Simulation summary

PtPdY<sub>2</sub> (P2<sub>1</sub>/m) by r²SCAN -> color coordinate L* 73, CIELAB red-green coordinate a* 1, CIELAB b* 0.00, C* (CIELAB color) 1
In<sub>3</sub>LaCa<sub>5</sub> (P6<sub>3</sub>/mcm) by r²SCAN -> absolute value of the nuclear quadrupole coupling constant of indium 104 MHz, highest ν<sub>NQR</sub>(In) 16.2 MHz
Ga<sub>3</sub>RhCa<sub>2</sub> (P6<sub>3</sub>/mmc) by r²SCAN (remark: metallic, and in good metals electrons carry most of the heat) -> K/G 1.52, longitudinal sound velocity 5.02 km/s, transverse elastic wave velocity v<sub>t</sub> 2.98 km/s, average sound velocity 3.30 km/s, Debye characteristic temperature 368 K, κ<sub>ph</sub>,min 0.86 W/(m·K)
Ir<sub>2</sub>Ca<sub>3</sub>Si<sub>3</sub> (Cmcm) by r²SCAN -> N_3d(E<sub>F</sub>) of Ca in states/(eV·Ca atom) 0.33, N_5d(E<sub>F</sub>) of Ir in states/(eV·Ir atom) 0.44, N_3p(E<sub>F</sub>) of Si in states/(eV·Si atom) 0.49
Mn<sub>8</sub>N (P4<sub>2</sub>/mnm) by r²SCAN -> cell volume per atom 13.6 Å³ per atom
YCsTe<sub>2</sub> (R-3m) by r2SCAN+rVV10 shifted to the HSE06 gap -> calculated energy difference ΔE (absorption onset minus band gap) 0.91 eV, direct absorption onset at α = 10 μm⁻¹ 2.95 eV, optical absorption coefficient for vertical transitions at a wavelength of 589 nm 0.00 per μm, maximum theoretical PV efficiency for a 0.5-micrometer-thick absorber (direct absorption only) 4.1 %
Mo<sub>2</sub>FeAgO<sub>8</sub> (C2/c) by r2SCAN+U -> Bader volume averaged over Ag sites 19.4 Å³, Bader volume averaged over Fe sites 7.4 Å³, Bader volume averaged over Mo sites 10.8 Å³, Bader volume averaged over O sites 15.9 Å³
NaSnBF<sub>6</sub> (P1) by r2SCAN shifted to the HSE06 gap -> direct absorption onset at α = 1 μm⁻¹ 6.28 eV, calculated energy difference ΔE (absorption onset minus band gap) 0.64 eV, direct absorption onset at α = 10 μm⁻¹ 6.34 eV, optical absorption coefficient for vertical transitions at a wavelength of 589 nm 0.00 per μm, maximum theoretical PV efficiency for a 0.5-micrometer-thick absorber (direct absorption only) 0.0 %